DFT results

Si(100)-(2×1), with one H on each dimer atom, etch step (*Si)2(*SiH)SiH + NH3(g) → (*Si)(*SiH)SiH(NH2) + *SiH (NH3 breaking the Si-Si back bond), 1.18 nm² cell by RPBE//r2SCAN+rVV10 (remark: r2SCAN+rVV10 missed its lab check on barriers; a higher saddle may lie on the way) → activation energy from the adsorbed state 1.49 eV, apparent activation barrier relative to the separated reactants 1.65 eV, energy barrier for the back reaction 0.88 eV, overall barrier (largest rise from any state to a later one) 1.65 eV
hydroxylated β-Ga2O3(010) surface (5.8 terminal OH nm⁻², 5.8 bridging OH nm⁻²), reaction O-H* + SnMe4 → O-SnMe3* + CH4 (first ligand exchange), surface supercell of 1.37 nm² by ωB97M-V//r2SCAN+rVV10 (remark: r2SCAN+rVV10 missed its lab check on barriers) → activation energy from the adsorbed state 1.55 eV, relative energy of the transition state (zero = separated reactants) 0.91 eV, reverse activation energy from the adsorbed products 2.16 eV, overall barrier height, largest energy difference between any state and a later, higher one, counting desorption 1.55 eV
α-cristobalite SiO2(101) slab with a surface concentration of 4.9 F atoms per nm², ligand transfer F* + Si(CH3)3(NMe2) → NMe2* + SiF(CH3)3, which hands NMe2 to a top Si atom (originally bonded to 3 O and 1 F), cell area 1.63 nm² by ωB97M-V//r2SCAN+rVV10 (remark: r2SCAN+rVV10 missed its lab check on barriers) → activation energy from the adsorbed state 1.21 eV, apparent activation barrier relative to the separated reactants 0.57 eV, reverse activation energy from the adsorbed products 1.46 eV, maximum energy climb along the path through desorption, from any state to a later one 1.21 eV
amorphous Si3N4 surface with 4.3 NH2 nm⁻² and 4.3 NH nm⁻², reaction NH2* + benzotriazole → C6H4N3* + NH3, supercell area of 1.16 nm² by ωB97M-V//r2SCAN+rVV10 (remark: r2SCAN+rVV10 missed its lab check on barriers; its edge-sharing tetrahedra may be unusually reactive; one patch of a glass that a learned potential made; the saddle may be that of another motion; the slab has a lower form) → activation barrier from the adsorbed state 1.22 eV, ΔE_TS (vs. separated reactants) 0.08 eV
AlN(0001) surface terminated by NH2 on three quarters of the top Al and by NH3 on the remaining quarter, reaction NH2* + BuSH → SBu* + NH3 (BuSH = butanethiol), supercell area of 1.00 nm² by r2SCAN+rVV10 (remark: this method missed its lab check on barriers; the polar slab has an unscreened field; the saddle may be that of another motion) → activation barrier from the adsorbed state 1.98 eV, ΔE_TS (vs. separated reactants) 1.43 eV
clean Si(001)-2×1, reaction SbH3(g) → SbH2* + H* (dissociative adsorption) at the two atoms of one dimer (bare Ge and bare Ge), 2.36 nm² cell by RPBE//r2SCAN+rVV10 (remark: r2SCAN+rVV10 missed its lab check on barriers; a barrierless path may exist) → activation energy from the adsorbed state 0.66 eV, relative energy of the transition state (zero = separated reactants) 0.35 eV, activation energy for the back reaction 1.62 eV
amorphous Al2O3 with 7.2 OH per nm², reaction O-H* + InCp → O-In* + CpH (InCp = (cyclopentadienyl)indium), 1.11 nm² cell by r2SCAN+rVV10 (remark: this method missed its lab check on barriers; one patch of a glass that a learned potential made; the adsorbed molecule has a nearly broken bond; the slab has a lower form) → activation barrier from the adsorbed state 0.83 eV
Ge(100)-(2×1):H with one H per dimer atom, etch step (*Ge)2(*GeH)GeH + H2O(g) + H2O(g) → (*Ge)2(*GeH)Ge(OH) + H2(g) + H2O(g) (H2O replacing H, with a second H2O as the proton's relay), in-plane cell area of 1.28 nm² by r2SCAN+rVV10 (remark: this method missed its lab check on barriers) → activation energy from the adsorbed state 1.64 eV, transition state energy E_TS referenced to the free reactants 0.96 eV, reverse activation energy relative to the adsorbed products 1.54 eV, overall activation barrier including desorption (largest uphill energy difference from any state to a later one) 1.64 eV
amorphous HfO2 film surface with an areal OH density of 6.7/nm², reaction OH* + imidazole → N2C3H3* + H2O, supercell area of 1.19 nm² by HSE06-D3(BJ)//r2SCAN+rVV10 (remark: r2SCAN+rVV10 missed its lab check on barriers; one patch of a glass that a learned potential made) → activation barrier from the adsorbed state 0.70 eV, ΔE_TS (vs. separated reactants) -0.87 eV